crystal	symmetry	case	theory	result
L12 PtCu3	-	Er atom occupying a Pt lattice site, 1 in 8	DFT (PBEsol)	a-axis length 3.697 Å; mean dopant-site bond length (CN = 12) 2.690 Å; volumetric strain based on volume per atom 2.516 %
trigonal Hf5Zr3C8	P3m1, no. 156	W atom occupying a Zr lattice site (site 2 of 3), 1 in 9	r2SCAN meta-GGA	a-axis length 3.311 Å; c 21.11 Å; mean dopant-site bond length (CN = 6) 2.236 Å; volumetric strain based on volume per atom -1.087 %
monoclinic Ta4MoSSe9	Cm, no. 8	Sb atom occupying a Se lattice site (site 9 of 9), 1 in 27	r²SCAN+D3(BJ)	a-axis length 5.920 Å; b 3.418 Å; c 31.93 Å; mean dopant-site bond length (CN = 3) 2.739 Å; volumetric strain based on volume per atom 0.347 %
monoclinic Bi3AsSe3	P21/m, no. 11	Te atom occupying a Se lattice site (site 1 of 3), 1 in 12	r2SCAN meta-GGA	a-axis length 8.549 Å; b 4.208 Å; c 12.82 Å; mean dopant-site bond length (CN = 3) 3.056 Å; volumetric strain based on volume per atom 1.097 %
tetragonal Hf2Co2In	P4/mbm, no. 127	-	r2SCAN meta-GGA	a-axis length 7.179 Å; c 3.189 Å; volumetric mass density 11.91 g/cc; average nearest-neighbour interatomic distance 2.675 Å; shortest nearest-neighbor distance 2.634 Å
ilmenite-type zinc metagermanate	-	Se atom occupying a Ge lattice site, 1 in 8	r2SCAN meta-GGA	a-axis length 5.010 Å; c 13.88 Å; mean dopant-site bond length (CN = 6) 2.034 Å; volumetric strain based on volume per atom 1.958 %
monoclinic GeSi2	Pm, no. 6	-	r2SCAN meta-GGA	a-axis length 6.753 Å; b 3.900 Å; c 9.535 Å
Heusler UNi2In	-	Hf atom occupying a U lattice site, 1 in 8	DFT (PBEsol)	a-axis length 6.357 Å; mean dopant-site bond length (CN = 8) 2.779 Å; volumetric strain based on volume per atom -0.916 %
tetragonal MoMnCo2	P4/mmm, no. 123	Zn atom occupying a Mn lattice site, 1 in 8	DFT (PBEsol)	a-axis length 3.573 Å; c 3.575 Å; mean dopant-site bond length (CN = 12) 2.563 Å; volumetric strain based on volume per atom 0.618 %
AlN (aluminum nitride)	-	Au atom occupying an Al lattice site, 1 in 36	r2SCAN meta-GGA	a-axis length 3.119 Å; c 5.002 Å; mean dopant-site bond length (CN = 4) 2.159 Å; volumetric strain based on volume per atom 1.262 %
BaPtBiO6	P312	-	r2SCAN meta-GGA	a-axis length 5.447 Å; c 5.763 Å
ZrSn2S2Se4	-	As atom occupying a Se lattice site (site 4 of 4) in a sheet, 1 in 12	r2SCAN meta-GGA	a-axis length 3.714 Å; b 20.05 Å; thickness t measured between outermost atomic centres 3.558 Å; mean dopant-site bond length (CN = 3) 2.685 Å; change in the in-plane area per atom -0.269 %
tetragonal ScHf5Si4	P4/m, no. 83	-	r2SCAN meta-GGA	a-axis length 7.009 Å; c 3.681 Å
monoclinic ZnC4H4O4	C2, no. 5	-	HSE06 hybrid DFT	a-axis length 7.586 Å; b 6.282 Å; c 6.427 Å
monoclinic MnCoNi6	C2/m, no. 12	-	r2SCAN meta-GGA	a-axis length 7.812 Å; b 3.539 Å; c 7.086 Å
monoclinic In5AlAs6	Pm, no. 6	Sn atom occupying an In lattice site (site 5 of 5), 1 in 10	r2SCAN meta-GGA	a-axis length 7.435 Å; b 4.285 Å; c 10.49 Å; mean dopant-site bond length (CN = 4) 2.662 Å; volumetric strain based on volume per atom 1.415 %
orthorhombic CdZn3Se2Te2	Amm2, no. 38	Bi atom occupying a Te lattice site (next to 2 Cd and 2 Zn), 1 in 8	r2SCAN meta-GGA	a-axis length 4.166 Å; b 8.598 Å; c 12.13 Å; mean dopant-site bond length (CN = 4) 2.732 Å; volumetric strain based on volume per atom 0.205 %
hexagonal WTi2C2Si	P63/mmc, no. 194	Bi atom occupying a Si lattice site, 1 in 8	r2SCAN meta-GGA	a-axis length 3.097 Å; c 17.62 Å; mean dopant-site bond length (CN = 6) 2.811 Å; volumetric strain based on volume per atom 1.813 %
G-phase MnAl12	-	Au atom occupying an Al lattice site, 4.17% Au	r2SCAN meta-GGA	a-axis length 7.421 Å; mean dopant-site bond length (CN = 11) 2.779 Å; volumetric strain based on volume per atom 0.310 %
Bi3InTe6	Cmc21	-	r2SCAN meta-GGA	a-axis length 12.48 Å; b 15.75 Å; c 7.432 Å
CoPtSe4	-	two-dimensional crystal	r2SCAN meta-GGA	a-axis length 3.507 Å; b 6.110 Å; thickness t measured between outermost atomic centres 2.744 Å
C-type lanthanum oxide	-	Eu atom occupying a La lattice site (site 1 of 2), 1 in 16	DFT (PBEsol)	a-axis length 11.25 Å; mean dopant-site bond length (CN = 6) 2.356 Å; volumetric strain based on volume per atom -0.759 %
monoclinic La2AgF8	C2/m, no. 12	Ba atom occupying a La lattice site, 1 in 6	r2SCAN meta-GGA	a-axis length 7.346 Å; b 11.60 Å; c 4.345 Å; mean dopant-site bond length (CN = 8) 2.677 Å; volumetric strain based on volume per atom -8.955 %
cubic titanium disulfide	-	Ge atom occupying a Ti lattice site, 1 in 16	r2SCAN meta-GGA	a-axis length 9.816 Å; mean dopant-site bond length (CN = 6) 2.406 Å; volumetric strain based on volume per atom 0.192 %
trigonal Co5Pd	P-3m1, no. 164	Ag atom occupying a Pd lattice site, 25% Ag	r2SCAN meta-GGA	a-axis length 2.553 Å; c 24.72 Å; mean dopant-site bond length (CN = 12) 2.711 Å; volumetric strain based on volume per atom 0.714 %
orthorhombic Hf4BN2	Cmcm, no. 63	-	r2SCAN meta-GGA	a-axis length 3.273 Å; b 10.56 Å; c 11.02 Å
orthorhombic Mn2FeSn3	Cmmm, no. 65	-	r2SCAN meta-GGA	a-axis length 5.507 Å; b 9.305 Å; c 4.558 Å
Pd4AgZn5	P4/mmm	Pt substituting for Ag, 1 in 4	DFT (PBEsol)	a-axis length 2.862 Å; c 17.05 Å; mean dopant-site bond length (CN = 12) 2.747 Å; volumetric strain based on volume per atom -0.520 %
monoclinic CaYO4	Cm, no. 8	-	r2SCAN meta-GGA	a-axis length 6.659 Å; b 3.779 Å; c 6.467 Å; cell angle beta (conventional cell) 96.82 °
trigonal Mo2V2S3Te5	P3m1, no. 156	Nb atom occupying a Mo lattice site (site 1 of 2), 1 in 6	rVV10	a-axis length 3.481 Å; c 26.59 Å; mean dopant-site bond length (CN = 6) 2.656 Å; volumetric strain based on volume per atom 0.686 %
tetragonal W3Mo5	P4mm, no. 99	Nb atom occupying a Mo lattice site (site 2 of 4), 1 in 20	r2SCAN meta-GGA	a-axis length 4.472 Å; c 6.325 Å; mean dopant-site bond length (CN = 8) 2.756 Å; volumetric strain based on volume per atom 0.386 %
triclinic Ag2Cu4O7F	P1, no. 1	close pair	r2SCAN meta-GGA	a-axis length 6.283 Å; b 6.377 Å; c 7.861 Å; shortest F–F distance 2.528 Å